DFT results

formula	symmetry	case	method	result
InAlAsSb(11-20)	P3m1	13.0 Å thick	DFT (PBEsol)	average nearest-neighbour interatomic distance 2.546 Å; vertical distance between the film's topmost and bottommost nuclei 11.44 Å; smallest interatomic separation 2.413 Å
Pt2GeSi	-	film with its surfaces parallel to the (100) planes, ~8 Å thick ({110} of the parent tetragonal lattice), outermost Ge replaced by Sn	DFT (PBE)	average nearest-neighbour interatomic distance 2.491 Å; distance between the outermost atomic planes 6.565 Å; nearest-neighbour separation between a substitutional atom and the host film 2.619 Å
KMo3Te3	P63/m	(0001) surface, 4.6 Å film	DFT (PBEsol)	average nearest-neighbour interatomic distance 2.759 Å; vertical distance between the film's topmost and bottommost nuclei 2.494 Å; smallest interatomic separation 2.562 Å
Y4InN5(010)	Immm	4.8 Å thick	DFT (PBEsol)	average nearest-neighbour interatomic distance 2.266 Å; vertical distance between the film's topmost and bottommost nuclei 2.897 Å; smallest interatomic separation 2.243 Å
Cu3Au-type CdPt3(111)	-	9.2 Å thick	DFT (PBEsol)	average nearest-neighbour interatomic distance 2.766 Å; vertical distance between the film's topmost and bottommost nuclei 7.415 Å; smallest interatomic separation 2.751 Å
ZnSiAsSb(11-20)	R3m	4.1 Å thick	DFT (PBEsol)	average nearest-neighbour interatomic distance 2.368 Å; vertical distance between the film's topmost and bottommost nuclei 2.775 Å; smallest interatomic separation 2.284 Å
ZrRuN2(11-20)	R-3m	6.6 Å thick	DFT (PBE)	average nearest-neighbour interatomic distance 2.114 Å; vertical distance between the film's topmost and bottommost nuclei 4.933 Å; smallest interatomic separation 2.096 Å
Zr2CN(11-20)	R-3m	6.5 Å thick	DFT (r2SCAN)	average nearest-neighbour interatomic distance 2.156 Å; vertical distance between the film's topmost and bottommost nuclei 4.833 Å; smallest interatomic separation 2.144 Å